Within r2SCAN+U, Co$_2$Cs$_3$O$_5$ (space group P2$_1$/m, monoclinic) (remark: the magnetic order is undecided) is found to have a largest atomic moment of 2.88 μB, a magnetisation of 0.06 T and a lead of parallel spins over the best other order of -285 meV per magnetic atom.
Within r²SCAN, Cs$_2$O$_3$Ru (space group P$\bar{6}$2c, hexagonal) is found to have a density of 4.17 g/cm³, an energy above competing phases of -35 meV/atom and a cohesive energy of 4.12 eV/atom.